Simulation summary

According to EAM (force field), the (0001) surface of MgAl2 (space group P-3m1) (21.5 Å film) has a surface energy of 0.62 J/m².
At the PET-OMat-S (machine-learned potential) level, Al3Co2(100) (space group C2/m, #12) (7.4 Å film) (remark: doubtful: the cells may differ in a second way, such as a distortion that only some of them made, so their differences needn't come from the stated change) shows a surface energy of 0.93 J/m².